{"formula": "C20H10BF2N3S4", "sg": "P-1", "case": "S vacancy", "xc": "DD-RSH-CAM", "(0/+) charge transition level above the VBM [eV]": 0.89, "(0/+) charge transition level below the CBM [eV]": 2.60}
{"formula": "AgAsO4Sr", "sg": "Cmcm", "case": "strontium on the silver site", "xc": "DFT-HSE06", "(0/+) charge transition level above the VBM [eV]": 3.07, "(0/+) charge transition level below the CBM [eV]": 0.06}
{"formula": "Y2MgSe4", "sg": "Fd-3m", "case": "Fe on Mg's site", "xc": "DFT-HSE06", "(0/+) charge transition level above the VBM [eV]": 0.40, "(0/+) charge transition level below the CBM [eV]": 1.77}
{"formula": "magnesia", "sg": "Fm-3m", "case": "pair made of substitutional gallium on the magnesium site and substitutional boron on the magnesium site", "xc": "PBE0", "(0/2+) charge transition level above the VBM [eV]": 5.48}
{"formula": "FSbSe", "sg": "P3m1", "case": "missing fluorine atom", "xc": "DD-RSH-CAM", "remark": "The perfect crystal gains by a distortion that a defect or a carrier set off in another calculation, so it is probably unstable at 0 K, and these numbers are for the undistorted form", "(0/+) charge transition level above the VBM [eV]": 1.32, "(0/+) charge transition level below the CBM [eV]": 0.00}
{"formula": "ordered Hg0.5Zn0.5S", "sg": "Cm", "case": "substitutional iron on the zinc site, site 2a: 0.49 0 0.48", "xc": "r2SCAN with HSE06 band edges", "remark": "further charges may be stable", "(0/+) charge transition level above the VBM [eV]": 0.94, "(0/+) charge transition level below the CBM [eV]": 0.58}
{"formula": "α-phosphorus(V) nitride", "sg": "C2/c", "case": "missing nitrogen atom, 8f site, fractional coordinates 0.13, 0.36, 0.19", "xc": "r2SCAN with HSE06 band edges", "remark": "further charges may be stable", "(0/+) charge transition level above the VBM [eV]": 1.83, "(0/+) charge transition level below the CBM [eV]": 3.23, "(−/0) charge transition level above the VBM [eV]": 2.54, "(−/0) charge transition level below the CBM [eV]": 2.51, "(2−/−) charge transition level above the VBM [eV]": 4.16, "(2−/−) charge transition level below the CBM [eV]": 0.90}
{"formula": "zirconium(IV) molybdate", "sg": "C2/m", "case": "missing oxygen atom, on the 4i (0.16, 0, 0.28) site", "xc": "DFT-HSE06", "remark": "further charges may be stable", "(+/2+) charge transition level above the VBM [eV]": 3.51, "(+/2+) charge transition level below the CBM [eV]": 0.92}